DFT results

At the DFT-HSE06 level, Zn substituting for In (4-fold site) in CaIn5O8 (F-43m) (1 in 20) (remark: doubtful: the k-mesh, or the interpolation on it, may be too coarse) shows a DOS near E$_F$ (about ±0.4 eV) of 0.075 states/eV per atom.

At the DFT-PBEsol level, neutral antisite Al on the Ge sublattice (Al$_{Ge}$) in AlLa$_2$Ge$_2$ (P4/mbm) (30 atoms per supercell) shows a DOS near E$_F$ (about ±0.4 eV) of 0.464 states/eV per atom.

According to BLYP, Cd substituting for Ga in Mg6ZnGa (Amm2) (1 in 8) has a DOS near E$_F$ (about ±0.4 eV) of 0.371 states/eV per atom.

At the DFT-PBEsol level, Bi incorporated on the Se sublattice (Bi$_{Se}$) in CoSe (R3m) (1/15 substitution) shows a DOS near E$_F$ (about ±0.4 eV) of 0.812 states/eV per atom.

At the r²SCAN+D3(BJ) level, a neutral missing Te atom (v$_{Te}$) in ZrHf$_2$S$_4$Te$_2$ (P-3m1) (36 atoms per supercell) shows a DOS near E$_F$ (about ±0.4 eV) of 0.275 states/eV per atom.

At the DFT-r2SCAN level, AlZr$_3$C$_2$ MAX phase (P6$_3$/mmc) shows a DOS near E$_F$ (about ±0.4 eV) of 0.268 states/eV per atom.

According to DFT (LDA), Al$_5$Ni$_4$Co$_3$Ti$_2$ (P4mm) has a DOS near E$_F$ (about ±0.4 eV) of 0.705 states/eV per atom.

According to DFT-HSE06, a neutral missing Cu atom (v$_{Cu}$) (next to 4 Cu, 3 Ga, 3 Sc and 1 Zr) in Ga$_2$Cu$_4$ZrSc (P-6m2) (32 atoms per supercell) has a DOS near E$_F$ (about ±0.4 eV) of 0.361 states/eV per atom.

According to r²SCAN+SOC, Pd$_2$CsF$_5$ (C2/m) has a DOS near E$_F$ (about ±0.4 eV) of 0.493 states/eV per atom.

At the DFT-HSE06 level, C incorporated on the P sublattice (C$_{P}$) in Ni$_2$PO$_5$ (Fddd) (1/4 substitution) (remark: doubtful: the cells may be in different spin or electronic states, so their differences needn't come from the stated change) shows a DOS near E$_F$ (about ±0.4 eV) of 0.048 states/eV per atom, a near-E$_F$ spin polarization of 21.05 %, a total spin moment m$_s$ of the cell of 1 μ_B and a maximum local spin moment of 1.732 μ_B.

At the DFT (LDA) level, neutral interstitial Ag (Ag$_{i}$) in Ag$_6$AuPd (P-6m2) (24 atoms per supercell) shows a DOS near E$_F$ (about ±0.4 eV) of 0.281 states/eV per atom.

According to DFT-r2SCAN, Pt incorporated on the Ag sublattice (Pt$_{Ag}$) (next to 11 Ag and 1 As) in Ag$_8$As (I4/mmm) (1/24 substitution) has a DOS near E$_F$ (about ±0.4 eV) of 0.285 states/eV per atom.

According to DFT-HSE06, SrRh2B2 (Fddd) has a DOS near E$_F$ (about ±0.4 eV) of 0.141 states/eV per atom.

According to HISS, a neutral Te interstitial in Y8As3Te4Se (R-3m) (32-atom cell) has a DOS near E$_F$ (about ±0.4 eV) of 0.267 states/eV per atom.

At the DFT-r2SCAN level, neutral antisite Au on the Hf sublattice (Au$_{Hf}$) (10-fold site) in Au$_5$Hf$_3$ (P4/mmm) (32 atoms per supercell) shows a DOS near E$_F$ (about ±0.4 eV) of 0.446 states/eV per atom.

At the revTPSS level, Pt$_2$LaMgCa (F222) shows a DOS near E$_F$ (about ±0.4 eV) of 0.544 states/eV per atom.

According to DFT-PBEsol, Zn incorporated on the Cu sublattice (Zn$_{Cu}$) in CuMgSb (Pnma) (1/8 substitution) has a DOS near E$_F$ (about ±0.4 eV) of 0.205 states/eV per atom.

According to DFT-r2SCAN, a neutral missing Mo atom (v$_{Mo}$) in MoTi$_3$Si$_4$ (Pmmm) (32 atoms per supercell) has a DOS near E$_F$ (about ±0.4 eV) of 0.602 states/eV per atom.

According to DFT-PBEsol, Ti4Co3NiSi4 (Pm) has a DOS near E$_F$ (about ±0.4 eV) of 0.759 states/eV per atom and an energy of mixing ΔE$_{mix}$ (reference states: TiCoSi and TiNiSi, both in space group Pnma) of 5.323 meV atom⁻¹.

At the r²SCAN+rVV10 level, Al substituting for Mn in Ge2MnSe4 (R-3m) (1 in 4) shows a DOS near E$_F$ (about ±0.4 eV) of 0.305 states/eV per atom, a near-E$_F$ spin polarization of 34.27 %, a total spin moment m$_s$ of the cell of 10.37 μ_B and a maximum local spin moment of 3.862 μ_B.

At the DFT-HSE06 level, Mn incorporated on the Si sublattice (Mn$_{Si}$) in Cr3Si-type Nb$_3$Si (12.5% Mn doping) shows a DOS near E$_F$ (about ±0.4 eV) of 0.758 states/eV per atom.

At the DFT-r2SCAN level, Y$_2$SbTe (R-3m) shows a DOS near E$_F$ (about ±0.4 eV) of 0.386 states/eV per atom.

According to DFT-PBEsol, Al$_5$NiRu$_4$ (C2/m) has a DOS near E$_F$ (about ±0.4 eV) of 0.585 states/eV per atom.

At the DFT-HSE06 level, a neutral Se-on-S antisite in Hf4SeS (P-6m2) (24-atom cell) shows a DOS near E$_F$ (about ±0.4 eV) of 0.360 states/eV per atom.

According to OFR2, AgYMg$_2$ (Imm2) has a DOS near E$_F$ (about ±0.4 eV) of 0.564 states/eV per atom.

According to DFT-PBEsol, a neutral Ba vacancy in Ba6Ga5O (R-3c) (24-atom cell) (remark: doubtful: the average over energy may be far from the value at the Fermi level itself, and can even change the other way) has a DOS near E$_F$ (about ±0.4 eV) of 0.464 states/eV per atom.

At the DFT (LDA) level, AlZr$_4$N$_3$ (P6$_3$/mmc) shows a DOS near E$_F$ (about ±0.4 eV) of 0.265 states/eV per atom.

According to r²SCAN+rVV10+SOC, Ta incorporated on the Zr sublattice (Ta$_{Zr}$) in SnTiZr (P4/nmm) (1/8 substitution) has a DOS near E$_F$ (about ±0.4 eV) of 0.858 states/eV per atom.

At the r²SCAN+SOC level, a neutral missing Se atom (v$_{Se}$) (site 6 of 7) in MoTa$_4$S$_3$Se$_7$ (R3m) (45 atoms per supercell) shows a DOS near E$_F$ (about ±0.4 eV) of 0.470 states/eV per atom.

At the DFT-PBEsol level, BiAgPdNi$_5$ (Amm2) shows a DOS near E$_F$ (about ±0.4 eV) of 1.298 states/eV per atom, a near-E$_F$ spin polarization of -22.72 %, a Hill shear modulus of 52.71 GPa, a Young's modulus E in the Hill approximation of 143.5 GPa, a maximum local spin moment of 0.256 μ_B and an energy of mixing ΔE$_{mix}$ (reference states: Pd$_6$AgBi and Ni$_6$AgBi, both in space group P4/mmm) of 19.28 meV atom⁻¹.

At the DFT-r2SCAN level, a neutral missing Ni atom (v$_{Ni}$) in Heusler GaNi$_2$Sc (32 atoms per supercell) shows a DOS near E$_F$ (about ±0.4 eV) of 0.623 states/eV per atom.

At the DFT-r2SCAN level, O incorporated on the S sublattice (O$_{S}$) in 2H-TaS$_2$ (P6$_3$/mmc) (1/16 substitution) (remark: doubtful: the cells may differ in a second way, such as a distortion that only some of them made, so their differences needn't come from the stated change) shows a DOS near E$_F$ (about ±0.4 eV) of 0.569 states/eV per atom.